Calculated properties

| crystal | symmetry | case | method | remark | result |
|---|---|---|---|---|---|
| Ti5CuAl4 | P4/mmm | - | GGA-PBEsol | - | bulk modulus 124 GPa |
| ZrPdLi | Fmm2 | - | HISS | - | density of states within about 0.4 eV of the Fermi level 0.412 states/eV per atom |
| NbV2Si6 | C222 | - | MS2 | - | density of states within about 0.2 eV of the Fermi level 0.468 states/eV per atom |
| Cd4BeSeTe4 | I-4m2 | - | r²SCAN | - | electron effective mass 0.12 electron masses |
| Pb2In2STe4 | P-3m1 | - | DFT-LDA | - | bulk modulus 38 GPa |
| LaLuAg2Cu2Zn6 | Imm2 | -0.8% (010) biaxial strain | HSE | - | volume 17.7 Å³ per atom |
| HfRu2Ge | Fm-3m | - | GGA-PBEsol | without LO-TO splitting | highest zone-center phonon 232 cm⁻¹ |
| CaNi3Al2 | P6/mmm | external pressure of 8 GPa | DFT-LDA | doubtful | density of states within about 0.2 eV of the Fermi level 0.372 states/eV per atom |